Simulation summary

Task: estimate the r2SCAN result for Te substituting for Sb in SrMn2Sb2 (space group P-3m1) (1 in 12).
Answer: substitution energy E_sub -0.07 eV